Simulation summary

OFR2 run on CsRuO3 in P2_1/c (remark: not the ground state; doubtful) finished: largest on-site spin moment = 0.609 μ_B
LMBJ run on CrRuP in Pnma, at 5 GPa finished: largest on-site spin moment = 2.615 μ_B
DFT (LDA) run on MnCoSn2 in P6/mmm, spins 120° order finished: largest on-site spin moment = 1.833 μ_B
DFT (LDA) run on MgCr5O8 in F-43m finished: largest on-site spin moment = 3.398 μ_B